Computed values

r²SCAN+U+rVV10 predicts that orthorhombic WI2Cl2 (Cmmm) has a Vzz(W) of 32.5 ×10²¹ V/m², a (Vxx − Vyy)/Vzz at the W site of 0.47, a Vzz(I) of -50.1 ×10²¹ V/m², a (Vxx − Vyy)/Vzz at the I site of 0.28, a magnitude of the I quadrupole coupling constant of 834 MHz and a position of the highest-frequency peak in the iodine NQR spectrum of 246 MHz.
DFT (r2SCAN) predicts that rhombohedral GaTi4Se8 (R-3m) has a μ0M of 0.016 T and a P(EF) of 20 %.
r²SCAN+U predicts that trigonal SrZnNiF6 (P-31c) has a me* in the ab plane of 2.2 mₑ and an electron effective mass along c of 2.4 mₑ.
DFT (r2SCAN) gives trigonal Ta3NbCr8 (P3m1) a D(EF) with spin-orbit interaction of 0.82 per eV per atom and a cohesive energy including spin-orbit coupling of 4.64 eV per atom.
r²SCAN+rVV10 gives orthorhombic Rb2NaLiSe2 (Ibam) a Vzz(Rb) of 1.81 ×10²¹ V/m², a (Vxx − Vyy)/Vzz at the Rb site of 0.50, a magnitude of the Rb quadrupole coupling constant of 5.86 MHz, a position of the highest-frequency peak in the rubidium NQR spectrum of 3.05 MHz, a Vzz(Na) of 0.63 ×10²¹ V/m² and a (Vxx − Vyy)/Vzz at the Na site of 0.75.
DFT (r2SCAN) gives tetragonal MgMoRu2 (P4/mmm) a density of states at the Fermi energy of 0.50 per eV per atom.
r²SCAN+rVV10 shifted to the HSE06 gap gives monoclinic Na3TlPa2Se6 (C2/m) a 589 nm refractive index for polarization 28° off the c-axis of 2.41, a RI at 589 nm (vibration direction 20° from b) of 2.55 and a n(589 nm) at 43° from the a axis of 2.86.
DFT (r2SCAN) predicts that tetragonal Sr2Pt4SbAs3 (P-4m2) has an ωp of 3.85 eV, a vF,rms of 4.82 ×10⁵ m/s, a ρλ of 18.8 ×10⁻¹⁶ Ω m², a minimum plasma energy ħω_p of 2.63 eV, a largest intraband plasma frequency of 4.33 eV and a figure of merit ρλ along the optimal transport axis of 14.9 ×10⁻¹⁶ Ω m².
DFT (r2SCAN) gives monoclinic NaCuF3 (P2_1/c) a rate of change of the band gap with pressure of -21.0 meV/GPa, a theoretical ∂Eg/∂(ln V) of 1.30 eV, a theoretical aV (lowest direct gap) of 1.33 eV, a log-log slope of magnetic moment versus volume of 0.08 and a K of 61.7 GPa.
DFT (r2SCAN) gives B2 PdAl (Pm-3m) an interband part of Im ε(ω) at a photon energy of 0.5 eV of 1.9, an interband part of Im ε(ω) at a photon energy of 0.75 eV of 0.57, an interband part of Im ε(ω) at a photon energy of 1 eV of 0.32, an interband part of Im ε(ω) at a photon energy of 1.25 eV of 0.22, an interband part of Im ε(ω) at a photon energy of 1.5 eV of 0.18 and an interband part of Im ε(ω) at a photon energy of 2 eV of 0.43.
DFT (r2SCAN) predicts that orthorhombic HfGa3Al2 (Cmmm) has a magnitude of the Al quadrupole coupling constant of 3.74 MHz and a position of the highest-frequency peak in the aluminum NQR spectrum of 1.05 MHz.
DFT (r2SCAN) predicts that monoclinic CuInHfS3 (P2_1/m) has an average volume per atom of 22 Å3/atom.